Calculated properties

Crystal  Space group  Case  Functional  Result
Co3Rh2  I4/mmm  (101) slab, 10.3 Å film  WC  near-Fermi-level density of states (DOS, window half-width ≈ 0.2 eV) 1.418 states/eV per atom; degree of spin polarisation around E_F -21.38 %; maximum local spin moment 1.911 μ_B
Ti5Sb  Cmmm  (100) surface, 12.0 Å film  DFT-LDA  near-Fermi-level density of states (DOS, window half-width ≈ 0.2 eV) 1.360 states/eV per atom